Simulation summary

Crystal & Symmetry & Theory & Result \\
\hline
Fe$_{3}$PtNi$_{2}$ & C2/m & PBE & mean interatomic distance between nickel and its 12 nearest neighbouring atoms 2.587 angstrom; mean interatomic distance between platinum and its 12 nearest neighbouring atoms 2.596 angstrom \\
Au$_{2}$Ni$_{3}$Fe$_{3}$ & P2/m & LDA & mean interatomic distance between nickel and its 12 nearest neighbouring atoms 2.586 angstrom; mean interatomic distance between gold and its 12 nearest neighbouring atoms 2.584 angstrom \\